We ran PET-OMat-S (machine-learned potential) on Re at the Nb position in tetragonal NbLaO4 (space group I4_1/a) (1 in 8) and found that its energy of substitution is 4.72 eV.

We ran HSE on a monoclinic Sn4AgAuNi2(010) slab (space group C2/m) (4.1 Å film) and found that its work function Φ is 4.53 eV.

We ran HSE on tetragonal ordered Cs0.25Rb0.25K0.5SrBi (space group I4mm) and found that its m_h* (harmonic average over directions) is 0.837 m₀ and its energy of mixing ΔE_mix (reference states: RbKSr2Bi2 and CsKSr2Bi2, both in space group P4mm) is 0.218 meV/atom.

When Pb at the Sn position in tetragonal Sn2La2Sr (space group P4/mbm) (1 in 12) is calculated with r²SCAN, the lattice parameter a is 9.079 Å, the c-axis length is 4.208 Å, the average distance from the impurity site to the 8 nearest atoms is 3.430 Å and the volumetric strain based on volume per atom is 0.273 %.

When a neutral vacancy on the Rh sublattice (next to 2 Cr and 10 Rh) in cubic Rh7Cr (space group Fm-3m) (32-atom cell) is calculated with GGA-PBEsol, the mean density of states in a window of roughly ±0.4 eV centred on E_F is 1.180 states/eV per atom, the spin polarisation in the vicinity of the Fermi level is 14.35 %, the total magnetic moment per cell is 6.962 Bohr magnetons and the largest single-site spin moment (m_max) is 2.311 Bohr magnetons.

We ran HSE on a neutral vacancy on the Sn sublattice (site 3 of 5) in orthorhombic ordered Si0.5Sn0.5 (space group Imm2) (30-atom cell) and found that its theoretical energy separation between the highest filled and lowest empty states is 0.000 eV.

We ran rev-vdW-DF2 on W at the Pd position in 1T-PdTe2 (1 in 9) (remark: doubtful: a missing or small moment may come from starting with too little spin, or none) and found that its mean density of states in a window of roughly ±0.4 eV centred on E_F is 0.574 states/eV per atom.

When monoclinic Pd7Sc3 (space group C2/m) is calculated with WC (remark: doubtful: it includes the strain energy of another functional's geometry), the ΔE_f is -0.92 eV/atom.

When Mn at the Co position in monoclinic CoAuK2O4 (space group Pm) (1 in 4) is calculated with WC, the total magnetic moment per cell is 10 Bohr magnetons and the largest single-site spin moment (m_max) is 3.547 Bohr magnetons.

We ran vdW-DF on monoclinic ordered Cs0.75Rb0.25SnBi (space group Cm) (remark: doubtful: it includes the strain energy of another functional's geometry) and found that its energy of mixing ΔE_mix (reference states: CsSnBi and RbSnBi, both in space group P63mc) is 1.033 meV/atom.

When the (110) surface of KHS (space group Pmc21) (4.1 Å film) is calculated with rSCAN (remark: doubtful: it includes the strain energy of another functional's geometry), the specific surface energy is 0.06 J/m^2.

When Ru2AgNi3 (space group Pm) is calculated with HSE, the total magnetic moment per atom is 1.09 Bohr magnetons per atom.

When LiAgPbMnCl6 (space group R3) is calculated with BEEF-vdW, the volume is 26.2 A^3/atom.

We ran r²SCAN on alpha-NaN3 and found that its m_h* (harmonic average over directions) is 2.231 m₀.

When a monoclinic CuLaCaTe3(010) slab (space group P2_1/m) (4.3 Å film) is calculated with GGA-PBEsol, the theoretical band gap E_g is 1.74 eV.

When a trigonal Au2TlKTe2(11-20) slab (space group P-3m1) (9.3 Å film) is calculated with MS0, the VBM depth below vacuum is 4.56 eV.

We ran HSE on a triclinic NbTa4Ti2(010) slab (space group P-1) (6.1 Å film) (remark: doubtful: it includes the strain energy of another functional's geometry) and found that its specific surface energy is 2.58 J/m^2.

We ran GGA-PBEsol on Hf2TiAl3 (space group P63/mmc) and found that its volume is 17.6 A^3/atom.

We ran r2SCAN+rVV10 on S at the At position in cubic YLiFr2At6 (space group Fm-3m) (1 in 24) and found that its theoretical largest E_g near the Fermi energy is 2.981 eV and its theoretical energy separation between the highest filled and lowest empty states is 0.000 eV.

We ran HISS on a 2D slab of monoclinic MnCrSe4 (space group P2/m) (2 layers) and found that its theoretical band gap E_g is 0.00 eV.

When Co at the Ni position (site 3 of 3) in tetragonal Ni3La2P4 (space group P-4m2) (1 in 12) is calculated with GGA-PBEsol, the mean density of states in a window of roughly ±0.4 eV centred on E_F is 0.446 states/eV per atom.

We ran PET-OMat-S (machine-learned potential) on a neutral vacancy on the Cu sublattice (next to 3 Al and 9 Cu) in monoclinic AlCu2Ni (space group Cm) (36-atom cell, from the pure elements) and found that its E_f is 1.09 eV.

We ran HSE on a sheet of Hf2SnS6 and found that its conduction band minimum below the vacuum level is 5.62 eV.

We ran rev-vdW-DF2 on Ti substituting for V in VIr3 (space group Pm-3m) (1 in 8) and found that its mean density of states in a window of roughly ±0.4 eV centred on E_F is 0.632 states/eV per atom.